low-density a-InGaZnO4 (ρ = 5.24 g/cm³), O atom (bonded to 2 In, 1 Ga and 1 Zn; to 2 In and 2 Zn without the defect; 2.20 Å from the defect) at an O vacancy (charge 0; the missing O was bonded to 2 In and 1 Ga; nearest metals In at 1.7 Å, In at 1.8 Å, Ga at 2.2 Å, Ga at 2.9 Å and In at 3.4 Å) / LAK on r²SCAN geometries (remark: such values missed their lab check; a learned potential made the glass) / electric quadrupole coupling constant C_Q of the O-17 nucleus -2.38 MHz
BCl3 on amorphous SiO2 with 4.1 OH/nm², associative (non-dissociative) adsorption at 0.69 nm⁻² / r²SCAN+rVV10 (remark: one small patch, and a learned potential made the glass; the surface is metastable, as it has a lower form) / Q_Bader(adsorbate), net 0.01 e / vacuum energy level shift on adsorption 0.62 eV
otherwise clean Si(001)-(2×1) surface, reaction PH* → P* + H* (decomposition of an adsorbed fragment; the group's H moves to a surface Si atom that is two bonds from its site) bridging the two atoms of one dimer (Si and Si), cell cross-section 2.36 nm² parallel to the surface / RPBE//r²SCAN+rVV10 (remark: not checked against measurements; the path was followed in a higher electronic state) / energy change of the reaction 0.11 eV
reaction Ru(PhEt)(chd)* → Ru(cyclo[CH2CHCHCHCHCH])(PhEt)* + H* on Ru(0001) precovered with 5.0 O per nm², 1.59 nm² cell, PhEt: ethylbenzene, chd: 1,3-cyclohexadiene / optB88-vdW//rev-vdW-DF2 (remark: the same calculation in rev-vdW-DF2 missed its lab check on clean surfaces' barriers; any barrier to entering the layer is left out) / apparent activation energy relative to the gas-phase reactant -0.43 eV
monoclinic HfO2 [P21/c, #14], P substitutional on O (PO), Wyckoff position 4e, coordinated by 3 Hf and 1 O at an average distance of 2.19 Å / r²SCAN / nearest-neighbor P-Hf distance (charge state -1) 2.37 angstrom / displacement of P from the lattice site in charge state -1 0.86 angstrom
pristine m-ZrO2(-111), ordered monolayer of the phosphonic acid C10H6F17O3P (R-PO(OH)2 → RPO3H* + H*, R = 1H,1H,2H,2H-perfluorodecyl, H* on a surface anion), 2.25 molecules/nm², 1 per cell / rev-vdW-DF2 (remark: this kind of calculation missed its lab check; such changes were mostly too negative; protons moved, so the layer isn't quite the equation's product) / work function change upon coating (vacuum level shift, no band bending) 0.17 eV
bcc Mo Σ3(111)[1-10] symmetric tilt grain boundary with interstitial N, one N atom per 0.17 nm² of GB area, tension normal to the GB at 0 K, lateral lattice parameters fixed, 30-site bicrystal, minimum width 4.5 Å, GB spacing 14 Å / r²SCAN (remark: not checked against measurements; a rearranged structure's, as it gave way in part first, so it may depend much on the loading steps; usually a few % past an instability) / peak normal stress σ_max in an ab initio tensile test 33.2 GPa
SiH3(NiPr2) on hydroxylated α-Al2O3(0001) with 15.3 bridging OH per nm², associative (non-dissociative) adsorption at 0.73 nm⁻² / r²SCAN+rVV10 / Q_Bader(adsorbate), net 0.01 e / vacuum energy level shift on adsorption 0.33 eV
a-InGaO (In:Ga = 3:1), Ga atom (bonded to 5 O at 1.87 to 2.15 Å), non-defective cell, melt-quench realization 1 / HSE06 on r²SCAN geometries (remark: such values missed their lab check; a learned potential made the glass) / ⁷¹Ga NMR quadrupolar coupling parameter C_Q -9.9 MHz
gas-phase silylation CoCp(CO)2 + SiH4 → Co(SiH3)(CO)2 + CpH / transition-state theory with Eckart tunneling on ωB97M-V//ωB97X-D3(BJ) (remark: not checked against measurements; needs a change of spin, so may be far slower) / log10 of the per-collision reaction efficiency for the triplet channel at 100 °C in the high-pressure limit -26.2 / log10 of the per-collision reaction efficiency for the triplet channel at 200 °C in the high-pressure limit -21.2 / log10 of the per-collision reaction efficiency for the triplet channel at 300 °C in the high-pressure limit -17.9 / log10 of the per-collision reaction efficiency for the triplet channel at 400 °C in the high-pressure limit -15.6
single adatom of Cu on W(110) with one quarter of its top-layer sites taken by Zr / r²SCAN+rVV10 (remark: the added element's arrangement is assumed) / shortest adatom–W bond length at the saddle point of the hop with the lowest activation energy 2.38 angstrom / adatom z coordinate at the saddle point of the easiest hop, with the clean surface's topmost atom at z = 0 1.90 angstrom / Bader charge at the saddle point of the lowest-barrier hop -0.27 e / magnitude of the adatom's Hirshfeld spin moment at the transition state of the lowest-barrier hop 0.00 μB
AlIr [Pm-3m, #221], 1/2[1-11](110) slip, ε_zz = −3% (z ∥ plane normal), enthalpy at the corresponding fixed σ_zz / PBEsol on r²SCAN geometries (remark: not checked against measurements; the energy rises all the way to the end) / unstable SFE with out-of-plane relaxation only 1805 mJ/m²